compound  space group  system  theory  remark  highest zone-center phonon frequency [cm-1]
monoclinic Rb₂AuCuSe₂  #12  on the lattice of Rb2AuCuTe2  DFT (PBEsol)  without LO-TO splitting  305